At the HSE06 level, WVC2 [#174] shows a computed band gap of 0.00 eV.

According to LDA+SOC, CoSn2 [I4/mcm] (-1.5% uniaxial strain along [110]) has a computed band gap of 0.00 eV.

At the LDA level, GeHgS2 [#164] (at the lattice parameters of SnHgS2) shows a computed band gap of 0.00 eV.

At the TPSS level, FeCuN [P4/nmm] (at 4 GPa) shows a computed band gap of 0.00 eV.

According to HSE12s+SOC, YAuNi [#74] (at the lattice parameters of YPtNi) has a computed band gap of 0.00 eV.

At the HISS level, Ga4Te2SeS [R3m] shows a computed band gap of 1.71 eV.

At the optB88-vdW+SOC level, Ta3PtN [Pm-3m] (on the lattice of V3PtN) shows a computed band gap of 0.00 eV.

According to r2SCAN+rVV10, BaPbW2O6 [#225] has a computed band gap of 0.00 eV.

At the HSE06 level, Al4N3As [#156] (at 3 gigapascals) shows a computed band gap of 0.00 eV.

According to HSEsol, C [Fd-3m] (+1.5% biaxial strain in the (110) plane) has a computed band gap of 5.05 eV. In experiments on unstrained C (diamond, Fd-3m), the band gap is 5.48 eV (298 K).

At the TASK level, Ir5Pt [#123] shows a computed band gap of 0.00 eV.

At the HSE06 level, K2YO6I [#225] shows a computed band gap of 4.40 eV.

According to HSE06, ordered CsK0.5Rb0.5Se [#115] has a computed band gap of 2.58 eV.

According to HSE06, ordered Hg0.5Zn0.5S [#156] has a computed band gap of 1.53 eV.

According to WC, Hf2Se [#194] has a computed band gap of 0.00 eV.

At the DD-RSH-CAM level, ordered MgSn0.5Si0.5N2 [#121] (at 2 gigapascals) shows a computed band gap of 3.43 eV.

According to HSE06, TaTiSi2As2 [#99] has a computed band gap of 0.00 eV.

At the optB86b-vdW level, Li2SnF6 [#162] shows a computed band gap of 5.11 eV.

According to HISS+SOC, TiTaAu [#129] has a computed band gap of 0.00 eV.

At the PBEsol level, HfSiCSn [#156] shows a computed band gap of 0.00 eV.

According to HSE12, BeZnSn2As4 [#82] has a computed band gap of 1.45 eV.

At the DD-r2SCANH level, Be3Zn5S7Se [P3m1] shows a computed band gap of 3.83 eV.

According to CAM-B3LYP, Rb2CdF2I2 [#139] has a computed band gap of 6.44 eV.

According to LDA, Mo2CuRh [#123] has a computed band gap of 0.00 eV.